With PET-MAD-S 1.6 (machine-learned potential), we obtain for InAlB2As4 in R3m a VRH shear modulus G of 46.61 GPa, a Young's modulus (Voigt–Reuss–Hill average) of 117.7 GPa, a stiffness matrix element C11 of 136.1 GPa, a stiffness matrix element C12 of 38.90 GPa, a stiffness matrix element C13 of 50.53 GPa and a stiffness matrix element C33 of 208.4 GPa.
With SevenNet-l3i5+D3(BJ) (machine-learned potential), we obtain for SnTiS4 in P-3m1 a VRH shear modulus G of 28.02 GPa, a Young's modulus (Voigt–Reuss–Hill average) of 70.27 GPa, a stiffness matrix element C11 of 139.2 GPa, a stiffness matrix element C12 of 41.15 GPa, a stiffness matrix element C13 of 18.86 GPa and a stiffness matrix element C33 of 51.20 GPa.
Calculations on MgZnGe2O6 in R3 with MACE-MPA-0 (machine-learned potential) yield a VRH shear modulus G of 96.79 GPa, a Young's modulus (Voigt–Reuss–Hill average) of 246.4 GPa, a stiffness matrix element C11 of 340.6 GPa, a stiffness matrix element C12 of 133.4 GPa, a stiffness matrix element C13 of 98.32 GPa and a stiffness matrix element C33 of 297.6 GPa.
With SevenNet-0+D3(BJ) (machine-learned potential), we obtain for Bi5SbSe6 in P3m1 a VRH shear modulus G of 12.55 GPa, a Young's modulus (Voigt–Reuss–Hill average) of 34.25 GPa, a stiffness matrix element C11 of 64.32 GPa, a stiffness matrix element C12 of 32.22 GPa, a stiffness matrix element C13 of 35.15 GPa and a stiffness matrix element C33 of 47.89 GPa.
With PET-OMat-S (machine-learned potential), we obtain for ReMn2Si in Fm-3m a VRH shear modulus G of 85.72 GPa, a Young's modulus (Voigt–Reuss–Hill average) of 232.7 GPa, a stiffness matrix element C11 of 346.9 GPa, a stiffness matrix element C12 of 235.0 GPa, a stiffness matrix element C44 of 114.1 GPa and a Hill-averaged Poisson ratio of 0.358.
Calculations on Fe2CoNi in P4/mmm with EAM (force field) yield a VRH shear modulus G of 54.22 GPa, a Young's modulus (Voigt–Reuss–Hill average) of 145.8 GPa, a stiffness matrix element C11 of 177.3 GPa, a stiffness matrix element C12 of 145.8 GPa, a stiffness matrix element C13 of 146.4 GPa and a stiffness matrix element C33 of 177.8 GPa.
Calculations on Sn3SiS8 in R-3m with PET-OMAD-S (machine-learned potential) yield a VRH shear modulus G of 29.08 GPa, a Young's modulus (Voigt–Reuss–Hill average) of 71.92 GPa, a stiffness matrix element C11 of 79.66 GPa, a stiffness matrix element C12 of 23.29 GPa, a stiffness matrix element C13 of 24.86 GPa and a stiffness matrix element C33 of 108.3 GPa.
Calculations on CaAl2Si2-type BaMg2As2 with MACE-MPA-0 (machine-learned potential) yield a VRH shear modulus G of 31.64 GPa, a Young's modulus (Voigt–Reuss–Hill average) of 78.67 GPa, a stiffness matrix element C11 of 91.78 GPa, a stiffness matrix element C12 of 32.17 GPa, a stiffness matrix element C13 of 32.11 GPa and a stiffness matrix element C33 of 83.68 GPa.
With PET-OMat-S (machine-learned potential), we obtain for Fe2CoMn in P4/mmm a VRH shear modulus G of 91.91 GPa, a Young's modulus (Voigt–Reuss–Hill average) of 207.7 GPa, a stiffness matrix element C11 of 163.2 GPa, a stiffness matrix element C12 of 65.16 GPa, a stiffness matrix element C13 of 63.62 GPa and a stiffness matrix element C33 of 133.7 GPa.
With MACE-MPA-0 (machine-learned potential), we obtain for L12 YTl3 a VRH shear modulus G of 21.67 GPa, a Young's modulus (Voigt–Reuss–Hill average) of 56.55 GPa, a stiffness matrix element C11 of 67.39 GPa, a stiffness matrix element C12 of 38.67 GPa, a stiffness matrix element C44 of 28.56 GPa and a Hill-averaged Poisson ratio of 0.305.
With PBE+D3, we obtain for Bi2O2BrI in P4mm a VRH shear modulus G of 22.98 GPa, a Young's modulus (Voigt–Reuss–Hill average) of 57.73 GPa, a stiffness matrix element C11 of 106.3 GPa, a stiffness matrix element C12 of 47.49 GPa and a stiffness matrix element C13 of 21.99 GPa.
Calculations on CdZnSSe in R3m with MACE-MPA-0+D3(BJ) (machine-learned potential) yield a VRH shear modulus G of 18.39 GPa, a Young's modulus (Voigt–Reuss–Hill average) of 50.02 GPa, a stiffness matrix element C11 of 88.99 GPa, a stiffness matrix element C12 of 45.90 GPa, a stiffness matrix element C13 of 40.12 GPa and a stiffness matrix element C33 of 107.0 GPa.
Calculations on dicalcium silicate (Ca2SiO4) in P21/c with MACE-MPA-0 (machine-learned potential) yield a VRH shear modulus G of 42.24 GPa, a Young's modulus (Voigt–Reuss–Hill average) of 108.9 GPa, a Hill-averaged Poisson ratio of 0.289, a longitudinal wave speed cL in a polycrystal of 6.984 km s⁻¹, an aggregate shear-wave velocity VS of 3.804 km s⁻¹ and a Debye temperature ΘD from the average sound velocity of 524.2 K. Experiment gives Ca2SiO4 (phase not stated) a Young's modulus of 140 GPa.
Calculations on GeZr2O6 in C2 with DFT (PBE) yield a VRH shear modulus G of 10.83 GPa, a Young's modulus (Voigt–Reuss–Hill average) of 21.53 GPa, a Hill-averaged Poisson ratio of -0.006, a longitudinal wave speed cL in a polycrystal of 2.682 km s⁻¹ and an aggregate shear-wave velocity VS of 1.902 km s⁻¹.
With DFT (PBE), we obtain for La2YAlO6 in Pm a VRH shear modulus G of 33.22 GPa and a Young's modulus (Voigt–Reuss–Hill average) of 88.80 GPa.
Calculations on TiNbPt4Al2 in P4/mmm with PET-OMat-S (machine-learned potential) yield a VRH shear modulus G of 60.67 GPa, a Young's modulus (Voigt–Reuss–Hill average) of 164.4 GPa, a stiffness matrix element C11 of 238.9 GPa, a stiffness matrix element C12 of 175.2 GPa, a stiffness matrix element C13 of 143.1 GPa and a stiffness matrix element C33 of 305.0 GPa.
Calculations on In6AlP7 in I-4m2 with MACE-MPA-0 (machine-learned potential) yield a VRH shear modulus G of 30.49 GPa, a Young's modulus (Voigt–Reuss–Hill average) of 80.15 GPa, a stiffness matrix element C11 of 121.1 GPa, a stiffness matrix element C12 of 34.36 GPa, a stiffness matrix element C13 of 59.56 GPa and a stiffness matrix element C33 of 97.90 GPa.
Calculations on CaMg2Bi2 in P-3m1 (same cell size and shape as CaMg2Sb2) with DFT (r2SCAN) yield a VRH shear modulus G of 28.80 GPa, a Young's modulus (Voigt–Reuss–Hill average) of 72.23 GPa, a stiffness matrix element C11 of 89.21 GPa, a stiffness matrix element C12 of 34.79 GPa and a stiffness matrix element C13 of 28.26 GPa.
Calculations on lead metasilicate (PbSiO3) in Pm-3m with DFT (PBEsol) yield a VRH shear modulus G of 129.9 GPa, a Young's modulus (Voigt–Reuss–Hill average) of 325.5 GPa, a stiffness matrix element C11 of 307.1 GPa, a stiffness matrix element C12 of 175.3 GPa and a stiffness matrix element C44 of 204.2 GPa. Experiment gives PbSiO3 (amorphous) a Young's modulus of 44.08 GPa.
With DFT (r2SCAN), we obtain for B2NP in P3m1 a VRH shear modulus G of 196.9 GPa, a Young's modulus (Voigt–Reuss–Hill average) of 457.7 GPa, a stiffness matrix element C11 of 472.2 GPa, a stiffness matrix element C12 of 102.1 GPa and a stiffness matrix element C13 of 54.45 GPa.
With DFT (LDA), we obtain for GaAl2As3 in P3m1 a VRH shear modulus G of 43.82 GPa and a Young's modulus (Voigt–Reuss–Hill average) of 109.8 GPa.
With PET-OMat-S (machine-learned potential), we obtain for Ti2NBr in P-6m2 a VRH shear modulus G of 101.6 GPa, a Young's modulus (Voigt–Reuss–Hill average) of 238.7 GPa, a stiffness matrix element C11 of 287.8 GPa, a stiffness matrix element C12 of 64.27 GPa, a stiffness matrix element C13 of 31.31 GPa and a stiffness matrix element C33 of 272.8 GPa.
Calculations on 4H-germanium with DFT (LDA) yield a VRH shear modulus G of 53.81 GPa, a Young's modulus (Voigt–Reuss–Hill average) of 129.7 GPa, a stiffness matrix element C11 of 149.7 GPa, a stiffness matrix element C12 of 39.16 GPa, a stiffness matrix element C13 of 28.11 GPa and a stiffness matrix element C33 of 169.2 GPa. Measurements on Ge (Fd-3m) find a shear modulus of 54.5 GPa (isotropic aggregate from single-crystal elastic constants) and a Young's modulus of 128 GPa.
Calculations on CuMgSe2 in R3m with PET-OMat-S (machine-learned potential) yield a VRH shear modulus G of 10.06 GPa, a Young's modulus (Voigt–Reuss–Hill average) of 28.36 GPa, a stiffness matrix element C11 of 73.03 GPa, a stiffness matrix element C12 of 44.97 GPa, a stiffness matrix element C13 of 39.78 GPa and a stiffness matrix element C33 of 74.39 GPa.